{"formula": "Ca₂Cu(Te₂O₄F₂)(TeO₃)₂", "sg": "P1̄", "xc": "r2SCAN+U", "avg. spin mag. moment per Cu (own + induced) [μB]": 1}
{"formula": "KAg₂(SeO₃)₂", "sg": "P1̄", "xc": "r²SCAN", "formation energy from the elements [eV atom⁻¹]": -0.83}
{"formula": "Ti3FeCo2", "sg": "P4/mmm", "xc": "r²SCAN", "interband ε_2 averaged over 800–2500 nm": 17}
{"formula": "CsLiBi2Se4", "sg": "Cmcm", "xc": "r2SCAN+rVV10", "formation energy from the elements [eV atom⁻¹]": -0.86}
{"formula": "RhIr₂Zn₈", "sg": "Immm", "xc": "r²SCAN", "interband contribution to ε_2 at 0.5 eV": 48, "interband contribution to ε_2 at 0.75 eV": 30, "interband contribution to ε_2 at 1 eV": 29, "interband contribution to ε_2 at 1.25 eV": 27, "interband contribution to ε_2 at 1.5 eV": 22, "interband contribution to ε_2 at 2 eV": 18}
{"formula": "Ac₂ScCrO₆", "sg": "P2₁/c", "xc": "r2SCAN+U shifted to the HSE06 gap", "long-wavelength index of refraction": 2.09, "electronic contribution to the dielectric constant": 4.36, "real part of the complex refractive index at 589 nm": 2.13, "long-wavelength Δn": 0.019, "birefringence Δn at 589 nm": 0.020, "ν_d": 42}
{"formula": "NbNi₂Se₃", "sg": "P2₁/m", "xc": "r2SCAN+rVV10", "Ni 3d PDOS at E_F (states/eV/Ni atom)": 0.92, "Nb 4d PDOS at E_F (states/eV/Nb atom)": 0.47, "Se 4p PDOS at E_F (states/eV/Se atom)": 0.37}
{"formula": "NH4PO2F2", "sg": "Pnma", "xc": "r2SCAN+rVV10", "V_zz at the N nucleus [×10²¹ V/m²]": -0.92, "(V_xx − V_yy)/V_zz at the N site": 0.90, "magnitude of e²qQ/h at the N site [MHz]": 0.453, "max. NQR freq. (N) [MHz]": 0.442, "V_zz at the P nucleus [×10²¹ V/m²]": -9.50, "(V_xx − V_yy)/V_zz at the P site": 0.52}